First-principles data

Within HSE06 hybrid DFT, an O vacancy in amorphous InGaZnO4 (cooled at 270 K/ps) (168-atom sample no. 2, Fermi level at the conduction band minimum, against ½O2) (remark: a learned potential made the glass; not checked against measurements; corrected for the glass's own relaxation) is found to have a formation energy of the most stable site plus percolation barrier for migration, charge +2 of 3.57 eV.